Computed values

Formula & System & Theory & Remark & Result \\
\hline
H-covered AlN(0001)-2×2 with N adatoms & reaction B(C2H5)3(g) + H* → B(C2H5)2* + C2H6(g) (exchange with a surface group; the molecule's C atom bonds to the surface group's H atom, and the rest of the molecule stays on the surface) at a surface N adatom, 1.00 nm² cell & r2SCAN+rVV10 & its k-points omit Γ, so the gap may be too wide & calculated pre-reaction bandgap of the thin slab with surface states included 4.35 eV; calculated band gap of the thin slab after the reaction step (surface states included, any gas-phase product removed) 3.73 eV \\
amorphous InGaO_x (In/Ga = 3/1) & O atom (bonded to 2 In and 1 Ga; 3.57 Å from the defect) at an O vacancy (charge +2; the missing O was bonded to 3 In and 1 Ga; nearest metals In at 1.9 Å, In at 2.2 Å, Ga at 2.4 Å, In at 2.6 Å and In at 3.3 Å) & r2SCAN meta-GGA & such values missed their lab check; a learned potential made the glass & C_Q(¹⁷O) 3.98 MHz; quadrupolar asymmetry parameter η$_Q$ 0.23 \\